Simulation summary

With DFT (PBEsol), we obtain for tetragonal Sc₂MoO₆ (I4̄2m) a lowest optical phonon at the zone centre (negative if imaginary) of 100.3 cm⁻¹. With SevenNet-l3i5 (machine-learned potential), we obtain for rhombohedral PdAu₂Al₄ (R3̄m) a lowest optical phonon at the zone centre (negative if imaginary) of 53.55 cm⁻¹. With DFT (PBEsol), we obtain for Na2ThAs2 (P-3m1) a lowest optical phonon at the zone centre (negative if imaginary) of 108.8 cm⁻¹, a mean electronic relative permittivity of 10.54 and a long-wavelength refractive index (mean over directions) of 3.246. Calculations on tetragonal Cu₃PSe₄ (I4̄2m) with DFT (PBEsol) yield a lowest optical phonon at the zone centre (negative if imaginary) of 52.07 cm⁻¹. With DFT (PBEsol), we obtain for trigonal BaFeSeO₆ (P312) a lowest optical phonon at the zone centre (negative if imaginary) of 92.79 cm⁻¹. With PET-OMat-S (machine-learned potential), we obtain for tetragonal ZrTiZnGa (I4̄m2) a lowest optical phonon at the zone centre (negative if imaginary) of 145.1 cm⁻¹. With PET-OMat-S (machine-learned potential), we obtain for rhombohedral Ca₂CoRh₃ (R3̄m) a lowest optical phonon at the zone centre (negative if imaginary) of 87.04 cm⁻¹. With MACE-MPA-0 (machine-learned potential), we obtain for Cu5Co7 (P3m1) a lowest optical phonon at the zone centre (negative if imaginary) of 30.35 cm⁻¹.